First-principles data

crystal & symmetry & theory & mean distance from the Nb site to its 10 nearest neighbours [Å] \\
\hline
NbWGe$_{2}$Si$_{2}$ & C2/m, No. 12 & r2SCAN & 2.700 \\